First-principles data

| compound | symmetry | case | method | result |
|---|---|---|---|---|
| rhombohedral CdS3Se3Zn5 | R3, #146 | point defect V_S⁰ (site 2 of 3), 24-site supercell, all Δμ = 0 relative to the elemental phases | SG4 | energy of formation 3.55 eV |
| tetragonal beryllium diphosphide (BeP2) | P4_12_12, #92 | (001) face, film thickness 17.0 Å | DFT (r2SCAN) | surface energy per unit area 0.81 J/m^2 |
| Mg2ZnTe3 | Cc | (010) surface, 13.4 Å film | hybrid DFT (HSE06) | calculated minimum direct band gap 3.006 eV |
| tetragonal BaGe2PtSn | I4mm, #107 | point defect O_i⁰, supercell size: 25 atoms | DFT (r2SCAN) | average DOS within approximately ±0.4 eV of the Fermi level 0.338 states/eV per atom |
| trigonal Sb2VZr6 | P31m, #157 | point defect Si_Sb, substituted fraction x = 1/6 | PET-OMAD-S (machine-learned potential) | energy of substitution 0.14 eV |
| perovskite rubidium copper trifluoride | I4/mcm, #140 | (100) face, film thickness 5.9 Å | DFT (r2SCAN) | electron work function 5.97 eV |
| tetragonal AgCu2SbSe4 | I-42m, #121 | point defect Ag_Se⁰, supercell size: 32 atoms | HISS | average DOS within approximately ±0.4 eV of the Fermi level 0.187 states/eV per atom |
| Zr2PbC | P63/mmc | (11-20) surface, 5.1 Å film | vdW-DF | electron work function 2.88 eV |
| Y3Ir | Pnma | (010) surface, 4.6 Å film | DFT (r2SCAN) | average DOS within approximately ±0.2 eV of the Fermi level 0.768 states/eV per atom |
| orthorhombic C4S2Sc8SeTe | Imm2, #44 | - | PET-OMAD-S (machine-learned potential) | bulk modulus B_0 114 GPa |
| tetragonal MnScSi | P4/nmm, #129 | - | DFT (PBEsol) | average DOS within approximately ±0.2 eV of the Fermi level 0.793 states/eV per atom; spin polarization P close to the Fermi level -18.18 %; largest local magnetic moment (spin contribution) 1.933 μB |
| rhombohedral Ba4SSe3 | R-3m, #166 | - | r2SCAN+D4 | electron effective mass m* 0.42 m0 |
| tetragonal zircon bismuth vanadium tetraoxide | - | - | DD-r2SCANH | calculated maximum gap around the Fermi energy 4.360 eV; calculated gap between the highest occupied and lowest unoccupied levels 4.360 eV |
| tetragonal Au6LaSi2 | P4/mmm, #123 | point defect In_Si, substituted fraction x = 1/8 | vdW-DF-C09 | average DOS within approximately ±0.4 eV of the Fermi level 0.351 states/eV per atom |
| UPt | R-3m | (11-20) surface, 7.1 Å film | DFT (PBEsol) | net spin moment 0.87 μ_B/atom |
| cubic CrIr3 | Pm-3m, #221 | - | WC | average DOS within approximately ±0.4 eV of the Fermi level 0.778 states/eV per atom; spin polarization P close to the Fermi level 36.32 %; largest local magnetic moment (spin contribution) 1.677 μB |
| tetragonal CoPd3Zn4 | P4/mmm, #123 | - | DFT (PBEsol) | volume 13.1 Å^3/atom |
| RbFeS2 | Immm | Ni substituting for Fe, 1 in 8 | DFT (PBEsol) | total spin magnetic moment of the cell 2 μB; largest local magnetic moment (spin contribution) 2.460 μB |
| tetragonal Ru2TaTi3 | P4/mmm, #123 | - | hybrid DFT (HSE06) | calculated band-gap energy 0.00 eV |
| orthorhombic Cd2HgS3 | Cmc2_1, #36 | - | TM | calculated minimum direct band gap 0.726 eV |
| rhombohedral Ge5SSe3Te | R3m, #160 | (11-20) face, film thickness 5.9 Å | DFT (PBEsol) | surface energy per unit area 0.42 J/m^2 |
| rhombohedral Cr2NRh | R3m, #160 | (11-20) face, film thickness 6.7 Å | DFT (r2SCAN) | surface energy per unit area 1.81 J/m^2 |
| B2PSb | R3m | neutral Sb vacancy (site 1 of 2), 32-atom cell | EV93 | total spin magnetic moment of the cell 0.994 μB; largest local magnetic moment (spin contribution) 0.318 μB |
| triclinic CsF6GaSn | P1, #1 | point defect V_F⁰ (site 6 of 6), supercell size: 27 atoms | DFT (PBEsol) | average outward relaxation of the first-neighbor shell around the defect -0.078 Å; largest displacement magnitude among host-lattice atoms 0.264 Å |